{"compound": "KCuNiF₆", "space_group": "F-43m", "system": "(100) face", "method": "r2SCAN+U", "remark": "may be polar", "surface energy [J/m2]": 0.59}
{"compound": "Cs2ZnOF2", "space_group": "Cmcm", "method": "derived from G0W0@HSE06", "widening of HSE06's gap by G0W0 [eV]": 1.58}